Simulation summary

crystal	symmetry	method	remark	energy of mixing from ScAlO3 and YAlO3 in the Pnma structure [meV/atom]
YSc3Al4O12	Pm	DFT-LDA	doubtful: it includes the strain energy of another functional's geometry	12.54